Computed values

Al2AgPr (02-21) surface [#166] | DFT-r2SCAN (remark: on (02−21), nearest to Al) | energy of CH4's fragments side by side in r2SCAN -0.38 eV
S8O [#29] | r²SCAN+D4 | lattice energy 111.8 kJ/mol